Simulation summary

interstitial oxygen near the interface between amorphous Al2O3 and the underlying amorphous InGaZn4O7, 5.4 Å inside a-Al2O3 from interface 2, coordinated by 1 O (q = +2) or 4 Al (q = -2) / HISS (remark: one site in one model; a metastable level in HSE06; not converged with the cell's size; its depth differs with its charge; the same calculation in HSE06 missed its lab check) / defect level (-1/-2) above EV of a-InGaZn4O7 1.49 eV